DFT results

formula, space group, case, method, remark, surface energy [J/m²]
SrNbIr, P4/nmm, "(100) surface, 4.5 Å film", PET-OMat-S (machine-learned potential), -, 1.04
Ga2Hf, Cmmm, "(100)-oriented surface, 7.9 Å thin film", DFT (PBEsol), -, 1.74
AsIn4NP2, Cm, "(010)-oriented surface, 4.0 Å thin film", r2SCAN+rVV10, -, 0.63
GaMgNiSr, R3m, "(11-20)-oriented surface, 4.2 Å thin film", r2SCAN meta-GGA, -, 0.87
N2TeU2, I4/mmm, "(101)-oriented surface, 7.3 Å thin film", PBEsol+SOC, -, 1.29
CaK2S4Sn2, C2/m, "(100)-oriented surface, 19.5 Å thin film", DFT (PBEsol), -, 0.29
Cd2STe, Pmc21, "(010)-oriented surface, 22.5 Å thin film", DFT (PBEsol), -, 0.27
Ba2GaMg2, C2/c, "(001)-oriented surface, 11.2 Å thin film", HISS, doubtful: it includes the strain energy of another functional's geometry, 0.52